compound  space group  case  functional  remark  result  measured
alpha-vanadium pentoxide  -  substitutional Al impurity at the vanadium site, 1 out of 8  HSE06  -  calculated largest gap near EF 2.733 eV; calculated gap between the highest occupied and lowest unoccupied levels 2.733 eV; net spin magnetic moment per cell 2 μB; maximum atom-resolved spin moment 1.363 μB  undoped V2O5 (Pmmn): band gap 2.3 eV
Cd2HgS3  P1  substitutional Cu impurity at the Hg site, 1 out of 6  HISS  doubtful  calculated largest gap near EF 0.984 eV; calculated gap between the highest occupied and lowest unoccupied levels 0.984 eV  -
K2Li3I5  C2/m  Na substituting for Li (4-fold site), 1 in 9  HSE06  -  calculated largest gap near EF 4.842 eV; calculated gap between the highest occupied and lowest unoccupied levels 4.842 eV  -
Hf5S4Se4Te2  Cm  -  HSE06+D3(BJ)  -  calculated largest gap near EF 0.597 eV; calculated gap between the highest occupied and lowest unoccupied levels 0.597 eV  -
Mg2NbIr  F-43m  -  HSE06  -  calculated largest gap near EF 0.943 eV; calculated gap between the highest occupied and lowest unoccupied levels 0.943 eV  -
Mg12PSe11  R3m  -  HSE12  -  calculated largest gap near EF 2.649 eV; calculated gap between the highest occupied and lowest unoccupied levels 0.000 eV; maximum atom-resolved spin moment 0.332 μB  -
LaAg5F8  I-4m2  substitutional Cu impurity at the Ag site (site 2 of 2), 1 out of 10  r²SCAN+SOC  -  calculated largest gap near EF 0.777 eV; calculated gap between the highest occupied and lowest unoccupied levels 0.777 eV  -
Zn2Si2P3As  C2  -  PBEsol+U  -  calculated largest gap near EF 1.157 eV; calculated gap between the highest occupied and lowest unoccupied levels 1.157 eV  -
c-boron arsenide  -  substitutional Au impurity at the B site, 1 out of 27  WC  -  calculated largest gap near EF 0.260 eV; calculated gap between the highest occupied and lowest unoccupied levels 0.000 eV  undoped BAs (zincblende, F-43m): band gap 1.82 eV
In4Se3S  Imm2  -  HSE06+D3(BJ)  -  calculated largest gap near EF 1.241 eV; calculated gap between the highest occupied and lowest unoccupied levels 1.241 eV  -
potassium metatitanate  Cmcm  substitutional Zr impurity at the Ti site, 1 out of 6  B3LYP  -  calculated largest gap near EF 5.539 eV; calculated gap between the highest occupied and lowest unoccupied levels 5.539 eV  -
ZnC4H4O4  C2  -  r²SCAN  -  calculated largest gap near EF 5.530 eV; calculated gap between the highest occupied and lowest unoccupied levels 5.530 eV  -
Li6CoO4  P42/nmc  As substituting for O, 1 in 16  HSE06  -  calculated largest gap near EF 1.762 eV; calculated gap between the highest occupied and lowest unoccupied levels 1.454 eV; net spin magnetic moment per cell 13 μB; maximum atom-resolved spin moment 2.612 μB  -
copper(I) tetracyanoborate  P-43m  substitutional Br impurity at the B site, 1 out of 4  r²SCAN  -  calculated largest gap near EF 2.105 eV; calculated gap between the highest occupied and lowest unoccupied levels 0.000 eV  -
Li4HF3  Pm-3m  neutral F-site vacancy, supercell size: 32 atoms  GW (G0W0 from r²SCAN)  -  calculated largest gap near EF 3.868 eV; calculated gap between the highest occupied and lowest unoccupied levels 3.865 eV  -
strontium metasilicate  Pm-3m  substitutional Mg impurity at the Sr site, 1 out of 8  CAM-B3LYP  -  calculated largest gap near EF 8.241 eV; calculated gap between the highest occupied and lowest unoccupied levels 8.241 eV  -